r2SCAN with HSE06's shift gives amorphous SiC (2.487 g/cm3) (remark: a learned potential made the glass; this method failed a lab check: refractive index) a RI at 633 nm of 2.856.
r2SCAN with HSE06's shift gives amorphous Si₇N₃ (2.450 g/cm3) (remark: a learned potential made the glass; this method failed a lab check: refractive index) a RI at 633 nm of 3.557.
r2SCAN with HSE06's shift gives amorphous SiH (atomic ratio Si:H = 58:42, 1.797 g/cm3) (remark: a learned potential made the glass; this method failed a lab check: refractive index) a RI at 633 nm of 3.092.
r2SCAN with HSE06's shift predicts that amorphous ZnSnOx (Zn:Sn = 53:47) (remark: a learned potential made the glass) has a RI at 633 nm of 2.074.
r2SCAN with HSE06's shift gives amorphous InSnGaOx (In:Sn:Ga = 49:37:14) (remark: a learned potential made the glass) a RI at 633 nm of 2.095.
r2SCAN with HSE06's shift predicts that amorphous SiCNH (atomic ratio Si:C:N:H = 50:11:29:10, 2.714 g/cm3) (remark: a learned potential made the glass; this method failed a lab check: refractive index) has a RI at 633 nm of 2.786.
r2SCAN with HSE06's shift gives amorphous Si72N28 at 2.661 g/cm³ (remark: a learned potential made the glass; this method failed a lab check: refractive index) a RI at 633 nm of 3.621.
r2SCAN with HSE06's shift predicts that amorphous Sn₀.₄₁Al₀.₃Ga₀.₂₉O₁.₇ (remark: a learned potential made the glass) has a RI at 633 nm of 1.911.
r2SCAN with HSE06's shift predicts that amorphous Zn₀.₄₆Al₀.₂₇Hf₀.₁₅In₀.₁₂O₁.₃₄ (remark: a learned potential made the glass) has a RI at 633 nm of 1.911.
r2SCAN with HSE06's shift gives amorphous Si₀.₅₉H₀.₃₆O₀.₀₅ (1.807 g/cm3) (remark: a learned potential made the glass; this method failed a lab check: refractive index) a RI at 633 nm of 2.902.
r2SCAN with HSE06's shift predicts that amorphous Si63C28N9 at 2.342 g/cm³ (remark: a learned potential made the glass; this method failed a lab check: refractive index) has a RI at 633 nm of 3.313.
r2SCAN with HSE06's shift gives amorphous In54Sn37Ga9 oxide (remark: a learned potential made the glass) a RI at 633 nm of 2.087.